DFT results

amorphous Si3N4 surface with 4.3 NH2 nm⁻² and 4.3 NH nm⁻², MoCl5 adsorbed on a full inhibitor layer of acetylacetone (enol) (bound by Hacac + NH2* → C5H7O2* + NH3; 3.4 per nm²), cell footprint 1.16 nm², gas pressure set to 10 Pa by transition-state theory on HSE06-D3(BJ)//r2SCAN+rVV10 (remark: not checked against measurements; one patch of a glass that a learned potential made; the slab has a lower form; with estimated vibrations) => log10 of the equilibrium fractional coverage of the molecular (non-dissociated) precursor state at 400 °C, ignoring its reactions -4.4
amorphous SiO2 film surface with an areal OH density of 4.1/nm², MoF6 adsorbed on a full inhibitor layer of butylphosphonic acid (bound by BuPO3H2 + OH* → PC4H10O3* + H2O; 3.4 per nm²), cell footprint 1.45 nm², gas pressure set to 10 Pa by transition-state theory on rev-vdW-DF2//r2SCAN+rVV10 (remark: not checked against measurements; one patch of a glass that a learned potential made; the slab has a lower form; with estimated vibrations) => log10 of the equilibrium fractional coverage of the molecular (non-dissociated) precursor state at 400 °C, ignoring its reactions -9.6
amorphous Al2O3 with 7.2 OH per nm², Mo(C6H6)2 adsorbed on a full inhibitor layer of (dimethylamino)trimethylsilane (bound by SiMe3(NMe2) + H* → SiC3H9* + C2H7N; 2.7 per nm²), less one molecule per cell,, 1.11 nm² cell, gas at 10 Pa by transition-state theory on r2SCAN+rVV10 (remark: not checked against measurements; a structure isn't fully relaxed; one patch of a glass that a learned potential made; the slab has a lower form; with estimated vibrations) => log10 of the equilibrium fractional coverage of the molecular (non-dissociated) precursor state at 250 °C, ignoring its reactions -3.7
amorphous HfO2 film surface with an areal OH density of 6.7/nm², MoO2Cl2 adsorbed on a full inhibitor layer of acetylacetone (enol) (bound by Hacac + OH* → C5H7O2* + H2O; 3.3 per nm²), less one molecule per cell,, cell footprint 1.19 nm², gas pressure set to 10 Pa by transition-state theory on ωB97M-V//r2SCAN+rVV10 (remark: not checked against measurements; one patch of a glass that a learned potential made; with estimated vibrations) => log10 of the equilibrium fractional coverage of the molecular (non-dissociated) precursor state at 400 °C, ignoring its reactions -4.3